First-principles data

| formula | space group | case | functional | remark | result |
|---|---|---|---|---|---|
| an isolated pair of neutral Os and Hg atoms | - | lowest electronic state found, relative to the separate atoms | scalar-relativistic PBE0 | not checked against measurements; lacks spin-orbit coupling, which matters here | two-body interaction energy at 2 Å separation 4.605 eV; two-body interaction energy at 2.2 Å separation 1.491 eV; two-body interaction energy at 2.4 Å separation 0.246 eV; two-body interaction energy at 2.6 Å separation -0.155 eV |
| amorphous SiBCN with 8 at.% H (Si$_{28}$B$_{24}$N$_{54}$C$_{8}$H$_{10}$ model) | - | reaction B-N + CH3OH → B-OCH3 + H-N of one molecule with one B-N bond, one typical site, d(B–N) = 1.51 Å, attacked B bound to 2 N + 1 C, leaving N to 1 B + 2 Si, ∠(attacked–leaving–neighbor) = 124°, 140° | PBE0-D3(BJ) on r2SCAN+rVV10 geometries | the glass is a bond-switching model; this glass's gap and easiest reactions may be those of defects; the attacked bond doesn't fully break | calculated HOMO–LUMO gap of the transition-state cell at Γ 3.84 eV; calculated Γ–Γ gap of the periodic cell in the product configuration 3.86 eV |
| MgO | Fm-3m | Ga on Mg's site next to Li on Mg's site, in its lowest form at each charge | DD-r2SCAN | not checked against measurements | lowest eigenvalue of the elastic dipole tensor in charge state 0 (positive for lattice expansion) -3.0 eV; intermediate principal elastic dipole component, charge 0 (sign convention: positive = expansive) -2.2 eV; highest principal component of the elastic dipole tensor, P$_{max}$ (charge state 0, positive for expansion of the host) -2.1 eV |
| dissociation of adsorbed SiCl$_{3}$F into adsorbed SiCl$_{3}$ and F on Ni/Si-terminated NiSi(010) (b < a < c setting) | - | - | r2SCAN+rVV10//rev-vdW-DF2 | the same calculation in rev-vdW-DF2 missed its lab check; only an estimate, as no saddle converged | E$_{a}$ from the adsorbed reactant 0.40 eV; E$_{TS}$ relative to the gas-phase reactant -0.04 eV |